First-principles data

Task: estimate the r²SCAN+rVV10 result for perovskite CaTiO3 with 4 Ca replaced by Bi and 4 Ti by Sc in a supercell of 8 formula units (one quasirandom cell, free-standing (stress-free), SG Cc (No. 9)) (remark: not checked against measurements).
Answer: Bi-site ECoN 5.8, max. Bi displacement from ideal site 0.57 Å, mean Ti–X distance (X = bonded atom) 1.942 Å, shortest bond distance involving titanium 1.827 Å, Ti-site ECoN 5.4 and max. Ti displacement from ideal site 0.28 Å

Q: What does r²SCAN+rVV10//rev-vdW-DF2 give for Ti(C6H6)2 on Si-terminated C54 TiSi2(111) with a preadsorbed titanium density of 17.6 × 10¹⁴ atoms/cm² (A = 1.82 nm²) (remark: the same calculation in rev-vdW-DF2 missed its lab check on clean surfaces; it may split as it lands)?
A: The ΔE_ads (negative for stable adsorption) is -3.49 eV and the ΔE_ads relative to the clean surface (positive = weaker adsorption) is -2.33 eV.

Task: estimate the HSE06 on r²SCAN geometries result for an O atom (bonded to 2 Ga and 1 Zn; to 2 Ga and 2 Zn without the defect; 2.93 Å from the defect) at interstitial H (charge -1; as H on metal; nearest metals Zn at 1.6 Å, Zn at 1.7 Å, Ga at 2.7 Å, Zn at 3.0 Å and Ga at 3.5 Å) in amorphous oxide of Ga and Zn in the atomic ratio 1:2 (remark: such values missed their lab check; a learned potential made the glass; usually not the lowest form at this charge; includes a lasting rearrangement of the glass).
Answer: oxygen-17 quadrupolar coupling C_Q 3.91 MHz

Q: What does HSE06 on r²SCAN geometries give for an In atom (with a share of the trapped electrons; neighbours O at 2.19, 2.26, 2.28, 2.33 and 2.39 Å; nearest metal Zn at 2.76 Å; 1.8 Å from the defect) at an O vacancy (charge 0; the missing O was bonded to 1 In and 2 Zn; nearest metals Zn at 1.8 Å, In at 1.8 Å, Zn at 1.8 Å, In at 3.4 Å and In at 3.4 Å) in amorphous oxide with a metal composition of In:Ga:Zn = 1:3:2 (remark: such values missed their lab check, which had only other elements; a learned potential made the glass; the sign means little, as η is near 1)?
A: The QCC C_Q for In-115 is -223 MHz and the EFG asymmetry parameter η is 0.96.

Task: estimate the HSE06 hybrid DFT result for Tc on Si's site in alpha-quartz SiO2 (P3221) (charge -1, spin 2, about C2 symmetry, nucleus: O with 1 Si at 1.57 Å and 1 Tc at 1.93 Å, 1.93 Å from the atom with the most spin, mean of 2 alike).
Answer: p-orbital spin population in the atom's PAW sphere 0.070 electrons

Task: estimate the HSE06+D3(BJ) result for an O vacancy near the interface of amorphous SiO2 on monolayer MoS2 (2-coordinated site (all Si) in amorphous SiO2, 5.5 Å away from interface 2) (remark: one site in one model; one charge is only metastable; not converged with the cell's size; this method missed its lab check; includes rebonding).
Answer: mass-weighted displacement ΔQ between charge states +2 and 0 9.3 amu^½ Å

Q: What does r²SCAN+rVV10 give for the reaction Si-H* + SiCl4 → Si-SiCl3* + HCl (ligand exchange on a hydrogen-ended surface) on hydrogen-terminated (100) surface of Si0.5Ge0.5 (2×1 reconstruction, one H per dimer atom) (surface supercell of 1.22 nm²) (remark: one random arrangement of the alloy)?
A: The length of the newly formed Si-Si bond in the product is 2.32 Å.

Task: estimate the r²SCAN with half a core hole result for an O atom (neighbours Zn at 2.06 Å (which has 5 O), In at 2.10 Å (5 O), In at 2.17 Å (6 O), In at 2.19 Å (6 O)) in amorphous oxide with a metal composition of In:Ga:Zn = 10:1:1 (non-defective cell, melt-quench realization 5, spectrum broadened by 1 eV, photon energies calibrated using the experimental ZnO peak) (remark: not checked against measurements; a learned potential made the glass).
Answer: oxygen K-edge photoabsorption cross section at peak 1 of 3 1.14 Mb, O K-edge absorption cross section at the 2nd of 3 peaks 0.76 Mb and photoabsorption cross-section σ at the 3rd of 3 O K-edge peaks 0.78 Mb

Task: estimate the GGA-PBEsol result for Nb cluster with 4 atoms on Cu(100) (before reaction with the surface) (remark: the same calculation in r2SCAN+rVV10 missed its lab check).
Answer: ΔE(upright or heaped − flat-lying) 1.85 eV

Task: estimate the ωB97M-V/C-PCM//B3LYP-D4 result for Si-H bond oxidation of an edge Si(OH)-H on an H-terminated ten-silicon cage cluster representing Si(100), by aqueous H2O2 with HF (stepwise oxidation mechanism, with 3 additional explicit waters, etchant as a preformed complex at 1 M) (remark: this method missed its lab check).
Answer: activation free energy at 25 °C (largest rise from the reactants or any earlier minimum) 114.2 kJ mol⁻¹ and log10 of the per-bond transition state theory rate in s⁻¹ at 25 °C with 1 M preformed etchant complex -7.2

Task: estimate the r²SCAN+rVV10//rev-vdW-DF2 result for (CH3)2NNH2* on Rh(111) at an EtCp precoverage of 1.9 nm⁻² (A = 1.57 nm²) (remark: the same calculation in rev-vdW-DF2 missed its lab check on clean surfaces; the slab's lower magnetic state isn't used; the clean surface's cell may differ in width).
Answer: ΔE_ads relative to the clean surface (positive = weaker adsorption) 0.63 eV

Task: estimate the r2SCAN meta-GGA result for InAlP2 (P-4m2) with 6.25% of the P sites occupied by Si (1.4×10²¹ cm⁻³) (non-SOC calculation, ordered alloy host at its undoped r2SCAN lattice constants, periodic neutral impurity array) (remark: not checked against measurements).
Answer: valence band maximum minus Fermi energy for the pristine crystal with an equal number of holes in the rigid-band picture 0.297 eV and Fermi-level DOS of the undoped crystal in the rigid-band approximation (RBA) at the same hole density p 9.4e+21 per eV per cm³

Q: What does r2SCAN meta-GGA give for a Zn atom (bonded to 4 O; 3.98 Å from the defect) (the higher in coupling of 2 such) at an O vacancy (charge +2; the missing O was bonded to 3 In and 1 Zn; nearest metals In at 2.2 Å, Zn at 2.4 Å, In at 2.4 Å, In at 2.5 Å and Zn at 2.8 Å) in amorphous In-Ga-Zn oxide (In:Ga:Zn = 2:1:3) (remark: such values missed their lab check; a learned potential made the glass)?
A: The ⁶⁷Zn NQCC (C_Q) is 40.2 MHz and the EFG asymmetry parameter η is 0.04.

Task: estimate the ωB97M-V/SMD//B3LYP-D4 result for the intermediate formed during Al–N scission of the AlN model cluster Al(OH)2(H2O)-NH2 by aqueous HF (3 further explicit waters, etchant at 1 mol/L, a path on which the metal first binds the new group; at this point: with the bond whole and a new group other than water on the metal).
Answer: Wiberg bond order between the central Al and the leaving N 0.35, IAO atomic charge at the Al centre 1.52 e, net atomic charge of the leaving N from IAO population analysis -0.80 e and Al-F Wiberg bond order (new bond) 0.52

Q: What does binary-encounter-Bethe (BEB) theory on G0W0 levels//ωB97X-D3(BJ) give for gaseous SiMe3(CH2Ph) (name: (benzyl)trimethylsilane) (remark: this method missed its lab check)?
A: The σ_max (total electron-impact ionization) is 30.5 Å².

Task: estimate the PBEsol on HSE06 geometries result for the Zn–Ti complex (ZnAl–TiAl) in w-AlN (charge -1, spin 1/2, about Cs symmetry, nucleus: Ti with 4 N at 1.90 to 2.10 Å, part of the defect and with the most spin).
Answer: atomic spin population (Voronoi partitioning) 0.796 electrons

Q: What does LAK on r²SCAN geometries give for a Ga atom (neighbours O at 1.84, 1.85 and 1.86 Å; H at 1.67 Å; nearest metal Zn at 2.94 Å; 1.67 Å from the defect) at an O vacancy holding one H (charge +1; as H on metal; the missing O was bonded to 3 Ga; nearest metals Ga at 1.7 Å, Ga at 1.9 Å, Ga at 2.4 Å, Ga at 3.6 Å and Ga at 3.8 Å) in amorphous oxide with a metal composition of In:Ga:Zn = 1:4:1 (remark: such values missed their lab check; a learned potential made the glass)?
A: The C_Q (e²qQ/h) of ⁷¹Ga is 28.3 MHz and the EFG asymmetry parameter η is 0.34.

Q: What does RPBE//r²SCAN+rVV10 give for the reaction O-H* + AsCl3 → O-AsCl2* + HCl (first ligand exchange) on hydroxylated monoclinic HfO2(-111), with 2.3 terminal OH and 2.3 bridging OH per nm² (simulation cell of area 1.31 nm²) (remark: r2SCAN+rVV10 missed its lab check on barriers; the reference surface relaxed to a lower form; the surface rearranged as it relaxed)?
A: The reaction barrier with respect to the adsorbed initial state is 0.47 eV, the ΔETS (vs. separated reactants) is 0.33 eV, the reverse activation barrier Ea,r with respect to the adsorbed products is 0.27 eV and the effective activation barrier E_eff (maximum height of any state above any preceding state, desorption included) is 0.47 eV.

Q: What does r²SCAN with a full core hole give for an O atom (neighbours Ga at 1.90 Å (which has 5 O), In at 2.13 Å (5 O), In at 2.14 Å (6 O), In at 2.38 Å (7 O)) in amorphous oxide of In and Ga in the atomic ratio 1:1 (non-defective cell, melt-quench realization 8, spectrum broadened by 1 eV, photon energies calibrated using the experimental ZnO peak) (remark: such values missed their lab check; a learned potential made the glass)?
A: The O K-edge onset energy (σ = 0.25 Mb) is 531.94 eV, the center of mass of the O K-edge XAS spectrum between 528 and 548 eV is 538.55 eV, the oxygen K-edge absorption peak energy (1st of 2 peaks) is 533.8 eV and the O K-edge NEXAFS peak energy (2nd peak out of 2) is 538.1 eV.

Task: estimate the rev-vdW-DF2 result for subsurface S interstitial in Ru(10-11) (areal sulfur concentration 1.5 nm⁻², lowest-energy configuration with the atom 2.15–4.3 Å below the surface) (remark: a host atom moved far off its site).
Answer: signed vertical distance of S above the clean slab's top atoms -3.01 Å, S–Ru NN distance 2.21 Å and Bader charge of the sulfur atom -0.45 e

Task: estimate the r²SCAN on HSE06 geometries result for a vacancy of Ge next to interstitial F in diamond-cubic Ge (Fd-3m) (at the measured lattice, charge -1, spin 1, about Cs symmetry, nucleus: Ge with 4 Ge at 2.45 to 2.53 Å, 4.39 Å from the atom with the most spin, mean of 2 alike) (remark: the ground state is unsure; probably depends on the cell's size).
Answer: atomic spin population (Voronoi partitioning) 0.057 electrons

Task: estimate the PBEsol ΔSCF on r²SCAN+rVV10 geometries result for an F atom (bonded to Ta; F-Ta 1.88 Å; one of 4 alike) of intact adsorbed TaF5 on H–Si(111) (one Si–H bond per top-layer atom) (areal coverage of 0.87 per square nanometer) (remark: its lab check passed, but had no case like this).
Answer: binding energy Eb of the fluorine 1s level with respect to the vacuum level of the surface without adsorbates (calibrated to one measured line) 690.46 eV

Task: estimate the ωB97M-V/C-PCM//B3LYP-D4 result for the H2O2-induced oxidation in water of the In–P linkage in an In(OH)2(H2O)–PH2 cluster representing InP (explicit solvation by 3 extra waters, 1 molar etchant, oxidation in more than one elementary step) (remark: this method missed its lab check; includes the metal's uptake of water; the metal may hold too few waters).
Answer: Gibbs free energy of TS2 (In–O bond formation) relative to the separated reactants at 25 °C -319.9 kJ mol⁻¹, Gibbs energy of the second intermediate relative to the separated reactants (with the bond whole and a new group other than water on the metal after the oxidant has split, 25 °C) -328.8 kJ/mol and Gibbs energy ΔG at 25 °C of the third TS referenced to the separated reactants (In–O bond formation accompanied by 2 hydrogen transfers) -294.2 kJ mol⁻¹

Task: estimate the r²SCAN on HSE06 geometries result for N on O's site next to Zn on In's site in bixbyite In2O3 (Ia-3) (charge +2, spin 1, on the In site with 6 O at a mean 2.19 Å, about C1 symmetry).
Answer: integrated spin density summed over all In sites 0.05 electrons, integrated spin density summed over all N sites 1.19 electrons, integrated spin density summed over all O sites 0.73 electrons and integrated spin density summed over all Zn sites 0.03 electrons

Task: estimate the HSE06 (partly with r²SCAN force constants) + T-matrix result for Mg on a lattice site (MgC) in C (Fd-3m) (q = -2) (remark: not checked against measurements; from a small supercell, whose images affect the defect strongly).
Answer: frequency of the lowest phonon-scattering resonance, sharp or broad, determined from scattering phase shifts 9.6 THz

Task: estimate the HSE06 hybrid DFT result for Si incorporated on the Y sublattice (SiY) in cubic Y2O3 (Ia-3) (Y site with 6 O ligands, mean bond length 2.28 Å, net spin moment 1 μB when the charge is 0 and 0 μB when it is -1, metastable geometry at charge -1) (remark: one charge is never the lowest (negative U); a lower electronic state was found; the host also self-traps holes; such energies were too low in their lab check).
Answer: vertical emission energy for recombination of a valence band hole with the defect in charge state -1 4.66 eV

Task: estimate the HSE06 hybrid DFT result for the P–Be complex (PN–BeGa) in α-GaN (charge 0, spin 1/2, about Cs symmetry, nucleus: Ga with 4 N at 1.94 to 1.95 Å, 4.77 Å from the atom with the most spin, mean of 2 alike) (remark: the isotropic part lacks core polarization).
Answer: ⁶⁹Ga A-tensor eigenvalue of least magnitude 9.57 MHz, ⁶⁹Ga A-tensor eigenvalue of intermediate magnitude 10.3 MHz and largest-magnitude principal value of the ⁶⁹Ga hyperfine tensor 25.3 MHz

Q: What does binary-encounter-Bethe (BEB) theory on Hartree-Fock orbitals with an ωB97M-V threshold give for gaseous Hf(NEt2) (name: (diethylamido)hafnium) (remark: not checked against measurements)?
A: The ⟨σ_ion v⟩ for Maxwellian electrons at kT_e = 2 eV is 3.9e-15 m³/s and the ⟨σ_ion v⟩ for Maxwellian electrons at kT_e = 3 eV is 1.5e-14 m³/s.

Q: What does rev-vdW-DF2 with HSE06 band edges give for a H interstitial (H(i)) in rock salt PbSe (each chemical potential set to the energy per atom of the pure element) (remark: not checked against measurements)?
A: The defect formation energy E^f for a mid-gap Fermi level is 1.05 eV and the q minimizing the formation energy E_f(q) at EF = Eg/2 above the VBM is 1 e.

Q: What does HSE06 ΔSCF on r²SCAN geometries give for an In atom (neighbours O at 2.09, 2.11, 2.11, 2.16 and 2.36 Å; H at 1.98 Å; nearest metal Zn at 3.31 Å; 1.95 Å from the defect) at an O vacancy holding one H (charge +1; as H on metal; the missing O was bonded to 3 In and 1 Zn; nearest metals In at 1.9 Å, In at 2.3 Å, In at 2.3 Å, Zn at 2.7 Å and In at 3.3 Å) in amorphous oxide of In and Zn in the atomic ratio 2:1 (remark: not checked against measurements; a learned potential made the glass; without the cell's charged background, about 0.2 eV higher per unit of positive charge)?
A: The In 3d core-level binding energy shift relative to the In average in the defect-free film is -0.36 eV.

Task: estimate the r²SCAN on HSE06 geometries result for Os incorporated on the Ge sublattice (OsGe) in argutite (GeO2) (charge 0, spin 1, about D2h symmetry, nucleus: Os with 6 O at 1.95 to 1.97 Å, part of the defect and with the most spin) (remark: transition-metal guests' couplings missed their lab check; the orbital term is left out, and may be large; the isotropic part lacks core polarization; in a test radical the isotropic part was over 25% off the all-electron value).
Answer: b(¹⁸⁹Os) (with A∥ = a + 2b) 38.5 MHz

Task: estimate the LAK on r²SCAN geometries result for a Ga atom (neighbours O at 1.85, 1.85, 1.86 and 1.92 Å; nearest metal Ga at 2.81 Å; 1.89 Å from the defect) at an O vacancy (charge +2; the missing O was bonded to 3 Ga; nearest metals Ga at 1.9 Å, Ga at 2.6 Å, Ga at 2.8 Å, Ga at 3.0 Å and Ga at 3.0 Å) in amorphous Ga-Zn oxide (Ga:Zn = 5:1) (remark: such values missed their lab check; a learned potential made the glass; includes a lasting rearrangement of the glass).
Answer: C_Q (e²qQ/h) of ⁷¹Ga 23.1 MHz and EFG asymmetry parameter η 0.70